{"compound": "RbScTe2", "space_group": "R-3m", "system": "(11-20) surface, 8.5 Å film", "method": "DFT-LDA", "ionization potential [eV]": 4.41}
{"compound": "Al2 C2 Mn1 Mo3", "space_group": "P3m1", "method": "DFT (PBEsol)", "average DOS within approximately ±0.2 eV of the Fermi level [states/eV per atom]": 0.468, "spin polarization near EF [%]": -25.78, "Hill-averaged shear modulus GH [GPa]": 120.7, "Young's modulus (Voigt–Reuss–Hill average) [GPa]": 301.6, "elastic modulus C11 [GPa]": 344.7, "elastic modulus C12 [GPa]": 102.4}